## the reaction N2O* → N2* + O* on Ir(111) precovered with 1.9 (MeCp) per nm², 1.61 nm² cell
RPBE//rev-vdW-DF2 results
activation barrier for the back reaction starting from separately adsorbed products: 2.02 eV
E_TS relative to the gas-phase reactant: 0.17 eV